An In atom (neighbours O at 2.12, 2.13, 2.13, 2.16 and 2.23 Å; nearest metal Ga at 3.11 Å; 5.22 Å from the defect) at an O vacancy (charge +1; the missing O was bonded to 1 In, 1 Ga and 1 Zn; nearest metals In at 2.0 Å, Zn at 2.0 Å, Ga at 2.6 Å, Ga at 3.2 Å and In at 3.8 Å) in a-InGaZnO4 model prepared by cooling at 3 K/ps was studied in HSE06 on r2SCAN geometries (remark: a learned potential made the glass; it may ionize in a larger cell; this form is never the stable one in HSE06), where its s-like net spin within the atom's PAW radius equals 0.002 electrons, its atomic p spin population (PAW sphere) equals 0.000 electrons and its atomic d spin population ρd within the PAW radius equals 0.000 electrons.